Simulation summary

KNa3C4N4 in Fmm2, No. 42; PET-OMAD-S (machine-learned potential) (remark: doubtful: the cell and its end members may not have kept one structure); NaCN–KCN mixing energy (Pmmn endmembers as reference) 6.683 meV/atom
K3NaC4N4 in Fmm2, No. 42; hybrid DFT (HSE06) (remark: doubtful: it includes the strain energy of another functional's geometry); NaCN–KCN mixing energy (Pmmn endmembers as reference) 9.032 meV/atom